First-principles data

non-crystalline SiO2 with an areal fluorine density of 4.1 atoms nm⁻², reaction Mo(CO)6 → Mo(CO)5* + CO, at a gas pressure of 10 Pa, in a 1.45 nm² simulation cell by transition-state theory on r²SCAN+rVV10 (remark: this method missed its lab check on sticking probabilities; one patch of a glass that a learned potential made; the saddle may be that of another motion; the slab has a lower form) => Arrhenius activation energy of the reaction from the adsorbed state at 250 °C 1.59 eV, log10 of the pre-exponential factor for the reaction from the adsorbed state in s⁻¹ at 250 °C 14.4, log10 of the rate constant from the adsorbed state in s⁻¹ at 250 °C -1.0, log10 of the reverse rate constant in s⁻¹ at 250 °C 10.9, decadic logarithm of the reaction probability per incident molecule at 250 °C -12.9